Simulation summary

| Compound | Symmetry | Functional | Remark | Result | measured |
|---|---|---|---|---|---|
| VMo2N4 | Pm | r²SCAN | - | largest atom-resolved magnetic moment 0.74 μB; μ_0M 0.00 T; Fermi-level spin polarization magnitude 0.00 %; energy by which FM order is favored over the best competing order -48.1 meV per magnetic atom | - |
| Cu2MnAl Heusler alloy | - | r²SCAN | - | largest atom-resolved magnetic moment 3.73 μB; μ_0M 0.86 T; Fermi-level spin polarization magnitude 9 %; energy by which FM order is favored over the best competing order 96 meV per magnetic atom | ordered moment = 4 μB (Heusler, for Mn), saturation magnetisation = 0.912 T (0 K) |
| Sr3V2MoGe3 | Pmmm | r²SCAN | - | largest atom-resolved magnetic moment 0.83 μB; μ_0M 0.01 T; Fermi-level spin polarization magnitude 2 %; energy by which FM order is favored over the best competing order -13 meV per magnetic atom | - |
| Li2VMo3N6 | Cm | GGA-PBEsol | - | largest atom-resolved magnetic moment 0.77 μB; μ_0M 0.11 T; Fermi-level spin polarization magnitude 98 %; energy by which FM order is favored over the best competing order 15 meV per magnetic atom | - |
| LaF | C2 | r²SCAN | the magnetic order is undecided | largest atom-resolved magnetic moment 0.22 μB; μ_0M 0.01 T; Fermi-level spin polarization magnitude 2 %; energy by which FM order is favored over the best competing order 3 meV per magnetic atom | - |
| EuTiCr3As5 | R-3m | r²SCAN | the magnetic order is undecided | largest atom-resolved magnetic moment 6.69 μB; μ_0M 0.43 T; Fermi-level spin polarization magnitude 41 %; energy by which FM order is favored over the best competing order -58 meV per magnetic atom | - |
| NaSr5Ni5O15 | C2 | r²SCAN+U | - | largest atom-resolved magnetic moment 1.94 μB; μ_0M 0.00 T; energy by which FM order is favored over the best competing order -3 meV per magnetic atom | - |
| BaCuTiTe3 | Cmcm | r²SCAN | the magnetic order is undecided | largest atom-resolved magnetic moment 0.98 μB; μ_0M 0.07 T; energy by which FM order is favored over the best competing order 0.0 meV per magnetic atom | - |
| BiScIrO6 | P-31c | r²SCAN+rVV10 | - | largest atom-resolved magnetic moment 1.01 μB; μ_0M 0.00 T; energy by which FM order is favored over the best competing order -80 meV per magnetic atom | - |
| Cu4CrSe5 | P-3m1 | r²SCAN+rVV10 | the magnetic order is undecided | largest atom-resolved magnetic moment 2.90 μB; μ_0M 0.15 T; Fermi-level spin polarization magnitude 10 %; energy by which FM order is favored over the best competing order 0.0 meV per magnetic atom | - |
| Ti2Se3 | R-3 | r²SCAN | - | largest atom-resolved magnetic moment 0.76 μB; μ_0M 0.00 T; energy by which FM order is favored over the best competing order -12.8 meV per magnetic atom | - |
| Ni2Pd4Ag | I4/mmm | r²SCAN | the magnetic order is undecided | largest atom-resolved magnetic moment 1.07 μB; μ_0M 0.00 T; Fermi-level spin polarization magnitude 0.00 %; energy by which FM order is favored over the best competing order 0.0 meV per magnetic atom | - |